First-principles data

We ran DD-r2SCAN on V_Hf in HfO4Zr (Pc, no. 7) (ordered phase of the alloy, minimum-energy defect configuration at each q) (remark: not checked against measurements) and found that its lowest principal value of the elastic dipole (positive if it expands the crystal) (charge -2, Fermi level at the valence band top) is -3.0 eV, its middle principal value of the elastic dipole (positive if it expands the crystal) (charge -2, Fermi level at the valence band top) is 8.8 eV and its highest principal value of the elastic dipole (positive if it expands the crystal) (charge -2, Fermi level at the valence band top) is 18.0 eV. When an O atom (bonded to 1 In and 2 Ga; 3.46 Å from the defect) at interstitial H (charge -1; as H on metal; nearest metals Ga at 1.5 Å, Ga at 2.2 Å, Ga at 2.8 Å, Ga at 3.1 Å and Ga at 3.7 Å) in amorphous In-Ga oxide (In:Ga = 1:2) is calculated with HSE06 on r2SCAN geometries (remark: such values missed their lab check; a learned potential made the glass; usually not the lowest form at this charge; includes a lasting rearrangement of the glass), the quadrupole coupling C_Q of ¹⁷O is 5.66 MHz. When interstitial N in α-Al2O3 (R-3c) (charge -1, atom: Al with 5 O at 1.86 to 2.04 Å and 1 N at 1.89 Å, 1.9 Å from the defect) is calculated with HSE06 ΔSCF on r2SCAN geometries (remark: such values missed their lab check, which had only other elements), the core-level Al 2p binding-energy shift (relative to the perfect crystal) is -0.91 eV. We ran RPBE//rev-vdW-DF2 on the IrSi(011) surface reaction cyclo[CH2CH2CH2CHCH]* → cyclo[CH2CH2CHCHCH]* + H* (silicon termination, unit cell with b < a < c) (remark: not checked against measurements) and found that its reaction energy (each species adsorbed separately) is -0.03 eV. We ran HSE06 (partly with r2SCAN force constants) + T-matrix and Boltzmann transport on Ge_Ga in GaN (charge state +1, free-carrier scattering neglected, defect concentration 1 × 10²⁰ cm⁻³, directionally averaged) (remark: the same calculation in r2SCAN missed its lab check on dopants that give free carriers; the defect's scattering is probably a little low) and found that its lattice thermal conductivity at 300 K (with only the defect's force-constant change) is 209 W/(m K). We ran r2SCAN on HSE06 geometries on the C_i–Al_Si pair in Si (defect charge 0, electron spin 1/2, point symmetry close to C_2v) and found that its net spin on all the Al atoms is 0.00 electrons, its net spin on all the C atoms is 0.58 electrons and its net spin on all the Si atoms is 0.42 electrons. When an O atom (bonded to 1 In, 2 Ga and 1 Zn; to 1 In and 2 Ga without the defect; 3.03 Å from the defect) at an O vacancy (charge +2; the missing O was bonded to 1 In and 2 Ga; nearest metals In at 2.5 Å, Ga at 2.6 Å, Ga at 2.8 Å, Zn at 3.3 Å and Zn at 3.3 Å) in InGaZnO4 in a low-density amorphous state at 4.75 g/cm³ is calculated with HSE06 on r2SCAN geometries (remark: such values missed their lab check; a learned potential made the glass), the quadrupole coupling C_Q of ¹⁷O is -4.02 MHz. We ran DFT-r2SCAN on an O atom (bonded to 4 Zn at 1.95 to 1.99 Å) in amorphous mixed oxide of indium, gallium and zinc in the atomic proportions 1:1:4 (pristine, quenched model 1) (remark: such values missed their lab check; a learned potential made the glass) and found that its quadrupole coupling C_Q of ¹⁷O is 2.62 MHz and its field-gradient asymmetry η is 0.14. We ran r2SCAN ΔSCF on r2SCAN+rVV10 geometries on a surface Ru atom (bonded to 9 Ru, and to C of the adsorbate; 1.2 Å below the adsorbate-free surface's top heavy atom) beside the adsorbed product of the step Pt(MeCp)Me3 → Pt(MeCp)Me2* + Me* on Ru(0001), with a quarter layer of O in hcp hollows (2×2) (coverage 0.99 per nm²) (remark: its lab check passed, but had no case like this; the product may have lower forms) and found that its core-level Ru 3d5/2 binding energy (from the Fermi level, calibrated to one measured line) is 279.61 eV, its core-level Ru 3d5/2 binding-energy shift (relative to the substrate's own line) is -0.38 eV, its initial-state part of the Ru 3d5/2 shift (relative to the substrate's own line) is -0.35 eV and its final-state (screening) part of the Ru 3d5/2 shift (relative to the substrate's own line) is -0.03 eV. We ran transition-state theory on r2SCAN+rVV10 (no better than guessing on published processes) on the initial uptake of MoCl5 after the inhibitor benzotriazole (100 Pa; a layer with a one-molecule gap in each cell wherever it stays) on bare Mo(110) versus amorphous Si3N4 with 4.3 NH2 and 4.3 NH per nm² (precursor at 10 Pa) (remark: this method missed its lab check on sticking probabilities; first steps on ideal surfaces, not a film's selectivity; one patch of a glass that a learned potential made; the slab has a lower form; this approach missed its lab check on selectivity; uptake on Mo(110) may be too high; uptake on Si3N4 is rough) and found that its log10 of the uptake rate on Mo(110) over that on Si3N4 (250 °C) is 0.5, its log10 of the uptake rate on Mo(110) over that on Si3N4 (400 °C) is 1.1 and its log10 of the uptake rate on Mo(110) over that on Si3N4 (550 °C) is 1.8. We ran B2GP-PLYP-D3(BJ)//ωB97X-D3(BJ) on the gas-phase dissociative electron attachment e⁻ + Sn(NMe2) → Sn⁻ + NMe2 (remark: not checked against measurements) and found that its thermochemical threshold energy at 0 K is 1.49 eV. We ran r2SCAN molecular dynamics on one impact of a neutral 5 eV Cl atom on clean Mo(110) (θ_i = 0° from the normal, aim point 0.1 Å off the topmost Mo, impact parameter b = 0.10 Å (top Mo) and 1.47 Å (Mo, 2.1 Å deep), T_slab = 0 K) (remark: an atom too slow to escape was removed all the same; one trajectory, not a mean) and found that its kinetic energy of the atoms that stay (at the run's end, after 157 fs) is 2.81 eV, its gain in potential energy (at the run's end, after 157 fs) is 2.23 eV and its energy carried off by the damping that stands for the surrounding solid (at the run's end, after 157 fs) is 0.10 eV.